First-principles data

compound  space group  system  functional  remark  result  lab value
Cs3TaSe4  I-42m  -  GGA-PBEsol  -  harmonic mean of the directional hole effective masses 1.869 m_0  -
Ba3As2P  P-62m  -  rMS-RPBEl  -  harmonic mean of the directional hole effective masses 0.836 m_0  -
Ca3BiO6  R-3  in the unit cell of Sr3BiO6  r²SCAN  -  density of states within about 0.2 eV of the Fermi energy 1.484 states/eV per atom  -
CsScH2P2O8  P21/c  uniaxially strained by +1.5% along [100]  r²SCAN  -  lowest zone-center optical phonon frequency (negative if imaginary) 36.39 1/cm; mean high-frequency relative permittivity 2.715; zero-frequency electronic refractive index (directional average) 1.648  -
RbCdCl2Br  P4/mmm  uniaxially strained by -1% along [001]  CHGNet 0.3.0 (machine-learned potential)  -  atomic volume 31.4 Å^3/atom  -
O  P41212  under an applied pressure of 6 GPa  rVV10+SOC  -  net magnetic moment μ 0.97 Bohr magnetons per atom  -
Mg10N4SeS3  P1  -  r²SCAN  -  harmonic mean of the directional hole effective masses 0.483 m_0; isotropic shear modulus μ (Hill approximation) 45.36 GPa; Young's modulus (Voigt–Reuss–Hill average) 116.3 GPa; Poisson's ratio (Hill) 0.282; vL (polycrystal) 7.189 km/s  -
MnAlSbS  R3m  -  PET-OMat-S (machine-learned potential)  not the ground state  E_form -0.31 eV/atom  -
CoMo2Ni3GeSi5  P4mm  -  r²SCAN  -  net magnetic moment μ 0.11 Bohr magnetons per atom  -
FeSi4O4  Cmmm  -  HSE  -  net magnetic moment μ 0.28 Bohr magnetons per atom  -
ZnSiP2  Pna21  uniaxially strained by +1.5% along [100]  HSE  -  calculated Eg^dir 2.466 eV; median energy of optical transitions 5.497 eV; E_strained − E_unstrained 2.084 meV atom⁻¹; uniaxial normal stress (compression negative) 2.283 GPa  unstrained ZnSiP2 (chalcopyrite, I-42d): smallest direct gap = 2.98 eV (A transition, pseudodirect material)
C6H2F4  P21/c  under an applied pressure of 8 GPa  rVV10  -  calculated Eg^dir 3.934 eV  -
Li4NiN2  Immm  -  PET-OMat-S (machine-learned potential)  not the ground state  lowest zone-center optical phonon frequency (negative if imaginary) 178.8 1/cm  -
Cd3Sn2Se2Te3  C2/m  (001) biaxial strain, ε = -0.75%  HSE  -  density of states within about 0.2 eV of the Fermi energy 0.043 states/eV per atom; E_strained − E_unstrained 0.753 meV atom⁻¹; half-trace of the in-plane stress tensor (compression negative) -0.585 GPa  -
LaAg3Sb2  P-3m1  strained +3.38% in shear between [1-100] and [11-20]  SevenNet-l3i5 (machine-learned potential)  -  E_strained − E_unstrained 1.080 meV atom⁻¹; shear stress τ 0.427 GPa  -
CdTiSeO6  P-31c  -  GGA-PBEsol  -  incompressibility 131 GPa  -
Ta2Nb2Ir5  Immm  -  r²SCAN  -  incompressibility 284 GPa  -
NaLiGeTeO6  R3  (0001) biaxial strain, ε = +1%  r²SCAN  -  atomic volume 11.6 Å^3/atom  -
Y4Si5Ge  C2/m  uniaxially strained by +1% along [001]  r²SCAN  -  density of states within about 0.2 eV of the Fermi energy 0.259 states/eV per atom; E_strained − E_unstrained 0.750 meV atom⁻¹; uniaxial normal stress (compression negative) 1.043 GPa  -
Mg2HgZn2Se5  I-4m2  -  HSE  doubtful: it includes the strain energy of another functional's geometry  E_form -0.96 eV/atom  -
Ga6Al2As5Sb3  R3m  -  PET-OMAD-S (machine-learned potential)  -  isotropic shear modulus μ (Hill approximation) 32.71 GPa; Young's modulus (Voigt–Reuss–Hill average) 82.23 GPa; elastic stiffness coefficient c11 103.4 GPa; elastic stiffness coefficient c12 33.19 GPa; elastic stiffness coefficient c13 30.04 GPa; elastic stiffness coefficient c33 114.8 GPa  -
IrCo8  I4/mmm  -  SevenNet-0 (machine-learned potential)  -  lowest zone-center optical phonon frequency (negative if imaginary) 110.5 1/cm  -
Zr3VS3Se5  P3m1  -  rev-vdW-DF2  -  net magnetic moment μ 0.09 Bohr magnetons per atom  -
Li9Mg2GeO3  P-3m1  -  MACE-MPA-0 (machine-learned potential)  -  lowest zone-center optical phonon frequency (negative if imaginary) 39.73 1/cm  -